Computed values

transition-state theory on rev-vdW-DF2//r²SCAN+rVV10 gives the reaction Si3H8(g) + H* → SiH3* + Si2H6(g) (exchange with a surface group; the molecule's Si atom gives one of its own H atoms to the leaving group, and takes the surface's) at a surface Si atom on hydrogen-passivated silicon (001) 2×1 surface at −3.0% strain parallel to the surface (2.22 nm² supercell) (remark: not checked against measurements; a higher saddle may lie on the way; a lower path may exist) a log10 r (r in s⁻¹ per free site), from the gas phase at 1 Torr and 400 °C of -9.1, a log10 r (r in s⁻¹ per free site), from the gas phase at 1 Torr and 600 °C of -6.6, a log10 r (r in s⁻¹ per free site), from the gas phase at 1 Torr and 800 °C of -5.0, a log10 r (r in s⁻¹ per free site), from the gas phase at 1 Torr and 1000 °C of -3.9, a base-10 logarithm of the rate constant (s⁻¹) at 400 °C, with the adsorbed state as the initial state of 0.1 and a base-10 logarithm of the rate constant (s⁻¹) at 600 °C, with the adsorbed state as the initial state of 3.1.
transition-state theory on rev-vdW-DF2//r²SCAN+rVV10 gives the etch step (*O)2(*S)SiF + H2O(g) → (*O)2SiF(OH) + *SH (H2O breaking the Si-S back bond; S in place of one of the site's O neighbours) on α-cristobalite SiO2(101) with 4.9 single silanols per nm² (1.63 nm² cell) (remark: r2SCAN+rVV10 missed its lab check on barriers) a log₁₀ of the barrier-crossing rate (s⁻¹ per free site) from the gas phase at 25 °C and 1 Torr of -14.3, a log₁₀ of the barrier-crossing rate (s⁻¹ per free site) from the gas phase at 250 °C and 1 Torr of -7.4, a log₁₀ of the barrier-crossing rate (s⁻¹ per free site) from the gas phase at 600 °C and 1 Torr of -3.5, a log10 of the forward rate constant (s⁻¹) at 25 °C, starting from the adsorbed reactant of -12.4, a log10 of the forward rate constant (s⁻¹) at 250 °C, starting from the adsorbed reactant of -1.8 and a log10 of the forward rate constant (s⁻¹) at 600 °C, starting from the adsorbed reactant of 3.8.